Computed values

Ti$_8$CN$_3$ (Cmmm, orthorhombic), (100) facet, thickness t = 10.4 Å; DFT (PBEsol); specific surface energy 2.63 J/m^2
antifluorite K$_2$O, (110) facet, thickness t = 6.7 Å; MACE-MPA-0 (machine-learned potential); specific surface energy 0.34 J/m^2
Zr$_3$Al (Pm$\bar{3}$m, cubic), (111) facet, thickness t = 7.5 Å; EAM (force field); specific surface energy 1.19 J/m^2
α-Ta$_2$C (P$\bar{3}$m1, trigonal), (10$\bar{1}$0) facet, thickness t = 8.0 Å; DFT-LDA (remark: doubtful: it includes the strain energy of another functional's geometry); specific surface energy 4.22 J/m^2
Fe (Fm-3m), (111) surface, 3.9 Å film; DFT (PBEsol); specific surface energy 2.91 J/m^2; vs experimental value: Fe (bcc, Im-3m): mean surface energy 2.1 J/m²
TiNiGe (Pnma), (100) surface, 12.4 Å film; PW91 (remark: doubtful: it includes the strain energy of another functional's geometry); specific surface energy 2.28 J/m^2
RuC$_2$ (Pmmn, orthorhombic), (100) facet, thickness t = 6.4 Å; optB88-vdW (remark: doubtful: it includes the strain energy of another functional's geometry); specific surface energy 3.39 J/m^2
HgZnSeTe (P3m1, trigonal), (11$\bar{2}$0) facet, thickness t = 4.3 Å; DFT (PBEsol); specific surface energy 0.12 J/m^2
CdGeN$_2$ (P3m1, trigonal), (11$\bar{2}$0) facet, thickness t = 6.6 Å; PW91 (remark: doubtful: it includes the strain energy of another functional's geometry); specific surface energy 0.62 J/m^2
tetragonal TlSe, (101) facet, thickness t = 5.4 Å; MACE-MPA-0 (machine-learned potential); specific surface energy 0.16 J/m^2
Cd$_2$Zn$_2$S$_3$Te (P3m1, trigonal), (11$\bar{2}$0) facet, thickness t = 8.1 Å; r2SCAN meta-GGA (remark: doubtful: it includes the strain energy of another functional's geometry); specific surface energy 0.18 J/m^2
orthorhombic CaCl2 (Pnnm), (010) surface, 9.6 Å film; r2SCAN meta-GGA; specific surface energy 0.32 J/m^2
Rb$_2$Pd$_3$Se$_4$ (Fddd, orthorhombic), (010) facet, thickness t = 8.5 Å; DFT (PBE); specific surface energy 0.65 J/m^2
Fe$_2$CoNi (Cmcm, orthorhombic), (001) facet, thickness t = 4.1 Å; DFT-LDA (remark: doubtful: it includes the strain energy of another functional's geometry); specific surface energy 2.52 J/m^2
Cd$_2$HgS$_2$Te (P3m1, trigonal), (11$\bar{2}$0) facet, thickness t = 8.6 Å; DFT (PBEsol); specific surface energy 0.23 J/m^2
rocksalt AgCl, (001) facet, thickness t = 16.8 Å; DFT (PBEsol) (remark: doubtful: it includes the strain energy of another functional's geometry); specific surface energy 0.25 J/m^2